Compound, Space group, System, experiment, Functional, E_form [eV/atom]
Ti₂PN, "P4/nmm, no. 129", -, -, r²SCAN+rVV10, -1.35
AuSn5Ge, Cm, -, -, DFT-r2SCAN, 0.17
Mn2GaSi, Cmcm, -, -, DFT-r2SCAN, -0.17
Nb₂Be₂O₇, "P1̄, no. 2", -, -, DFT-PBEsol, -2.71
Ti3C, P42/mnm, -, -, DFT-r2SCAN, -0.48
BiGeRuO7, P1, -, -, r²SCAN+rVV10, -1.30
CuYS₂, "P3m1, no. 156", -, -, r²SCANh, -1.65
CrCl₂, "Cmc2₁, no. 36", -, "CrCl2 (orthorhombic, Pnnm): formation enthalpy = -94.5 kcal/mol (298 K)", r²SCAN+rVV10, -1.45
BeGeW₂Te₆, "P1̄, no. 2", -, -, r²SCAN+rVV10, -0.12
RuMn₃TiP₄, "C2/m, no. 12", -, -, r²SCAN+rVV10, -0.74
In₅CuSr, "Amm2, no. 38", no spin, -, DFT-r2SCAN, -0.31
A15 IrNb₃, -, -, -, DFT-r2SCAN, -0.49
MoPt2-type Ni₂Cr, "Immm, no. 71", -, -, DFT-PBEsol, -0.05
CrBiBPTe₆, "Pca2₁, no. 29", -, -, r²SCAN+rVV10, 0.02
CuAu-ordered Ga₂SbAs, -, -, -, r²SCAN+rVV10, -0.29
RuSr₂H₆, "Fm3̄m, no. 225", -, -, r²SCANh, -0.74
SbS₂F₆, "P2₁/c, no. 14", -, -, r²SCAN+rVV10, -1.92
Sn₂O₄Se, "Cm, no. 8", -, -, r²SCAN+rVV10, -1.61
FeRhGa2, Fm-3m, -, -, DFT-PBEsol, -0.39
ceria (CeO₂), "Fm3̄m, no. 225", -, "formation enthalpy = -1088.7 kJ/mol (cerianite, 298.15 K)", DFT-r2SCAN, -3.72
NbHf₂Co₂N₅, "P1, no. 1", -, -, DFT-r2SCAN, -1.08
LiSi3N4, Pbcn, -, -, DFT-r2SCAN, -1.22
TiTbLa₂O₆, "P2₁/c, no. 14", -, -, r²SCAN+U, -3.69
MoCuS₂, "P2₁/c, no. 14", -, -, r²SCAN+rVV10, -0.71
Pt₂NiScLa₂C₄, "Pmm2, no. 25", -, -, DFT-r2SCAN, -0.57
Zr₃DyN₂, "R3̄m, no. 166", no spin, -, DFT-r2SCAN, -1.28
Ti₄YN₅, "P2₁/m, no. 11", -, -, DFT-r2SCAN, -1.86
WNiRu, P4/nmm, -, -, DFT-r2SCAN, 0.13
CoNb₂B₂, "P4/mbm, no. 127", -, -, DFT-r2SCAN, -0.66
AlC, "R3̄m, no. 166", -, -, r²SCAN+rVV10, -0.03
Os₂AcNa₃Si₂O₁₂, "Pn3̄, no. 201", -, -, DFT-HSE06, -1.96
Cu₅LaSi, "Cmcm, no. 63", -, -, DFT-r2SCAN, -0.21